First-principles data

| Formula | Symmetry | Case | Functional | Result | experiment |
|---|---|---|---|---|---|
| Ca5Ir | Pnma | - | DFT (r2SCAN) | volumetric mass density 3.19 g/cm³; energy relative to the most stable decomposition products -7 meV per atom; cohesive energy E$_c$ 3.16 eV/atom; electronic DOS g(E$_F$) 0.62 per eV per atom | - |
| monoclinic UCaBa$_2$O$_6$ | P2$_1$/c, No. 14 | - | DFT (r2SCAN) | volumetric mass density 6.58 g/cm³; energy relative to the most stable decomposition products -52 meV per atom; cohesive energy E$_c$ 6.26 eV/atom | - |
| TaW2 | Fmmm | - | DFT (r2SCAN) | volumetric mass density 18.44 g/cm³; energy relative to the most stable decomposition products 51 meV per atom; cohesive energy E$_c$ 8.03 eV/atom; electronic DOS g(E$_F$) 0.41 per eV per atom | - |
| monoclinic V$_8$IrZr$_3$Ca$_4$O$_{32}$ | C2, No. 5 | - | DFT (r2SCAN) | volumetric mass density 4.28 g/cm³; energy relative to the most stable decomposition products 65 meV per atom; cohesive energy E$_c$ 6.17 eV/atom | - |
| tetragonal CuRh$_2$Zr | P4/mmm, No. 123 | - | DFT (r2SCAN) | volumetric mass density 10.15 g/cm³; energy relative to the most stable decomposition products -32 meV per atom; cohesive energy E$_c$ 5.77 eV/atom; electronic DOS g(E$_F$) 0.72 per eV per atom | - |
| PbTi$_2$C MAX phase | - | - | DFT (r2SCAN) | volumetric mass density 8.39 g/cm³; energy relative to the most stable decomposition products -33 meV per atom; cohesive energy E$_c$ 5.62 eV/atom; electronic DOS g(E$_F$) 0.51 per eV per atom | density 8.55 g/cm³ (theoretical density from lattice parameters) |
| tetragonal MgNaAs | P4/nmm, No. 129 | - | r2SCAN+rVV10 | volumetric mass density 2.99 g/cm³; energy relative to the most stable decomposition products -96 meV per atom; cohesive energy E$_c$ 2.79 eV/atom | - |
| orthorhombic RhDyGe | Pnma, No. 62 | - | DFT (r2SCAN) | volumetric mass density 10.08 g/cm³; energy relative to the most stable decomposition products -30 meV per atom; electronic DOS g(E$_F$) 0.40 per eV per atom | - |
| ZrNiAl-type RuScSi | - | - | r2SCAN+rVV10 | volumetric mass density 6.32 g/cm³; energy relative to the most stable decomposition products -95 meV per atom; cohesive energy E$_c$ 6.22 eV/atom; electronic DOS g(E$_F$) 0.21 per eV per atom | - |
| monoclinic ScBiCaSe$_4$ | P2/m, No. 10 | - | r2SCAN+rVV10 | volumetric mass density 5.45 g/cm³; energy relative to the most stable decomposition products 51 meV per atom; cohesive energy E$_c$ 4.31 eV/atom | - |
| tetragonal Rh$_2$NiCr | P4/mmm, No. 123 | spin polarisation off | DFT (r2SCAN) | volumetric mass density 10.63 g/cm³; cohesive energy E$_c$ 4.68 eV/atom; electronic DOS g(E$_F$) 1.754 per eV per atom | - |
| FeCoNi3 | Cmcm | - | DFT (r2SCAN) | volumetric mass density 8.93 g/cm³; energy relative to the most stable decomposition products 25 meV per atom; cohesive energy E$_c$ 4.75 eV/atom; electronic DOS g(E$_F$) 0.60 per eV per atom | - |